According to DFT-LDA, a platinum dopant on a nickel site (PtNi) (9-fold site) in hexagonal Ni₂Al₅ (space group P6₃/mmc) (1 in 8) (remark: doubtful: it includes the strain energy of another functional's geometry) has a substitution energy E_sub of -0.53 eV.

At the MACE-MPA-0 (machine-learned potential) level, an antimony dopant on a tantalum site (SbTa) in hexagonal TaMoSe₄ (space group P6̄m2) (1 in 4) (remark: doubtful: it includes the strain energy of another functional's geometry) shows a substitution energy E_sub of 3.52 eV.

At the PET-OMat-S (machine-learned potential) level, an arsenic dopant on a silicon site (AsSi) (site 9 of 9) in rhombohedral GeSi₉ (space group R3m) (1 in 36) shows a substitution energy E_sub of 0.33 eV.

At the PBEsol+D3 level, Si substituting for Al in InAlSb2 (space group R3m) (under +0.75% of biaxial strain in the (0001) plane ({111} on the underlying cubic axes), 1 in 7) (remark: doubtful: it includes the strain energy of another functional's geometry) shows a substitution energy E_sub of 1.44 eV.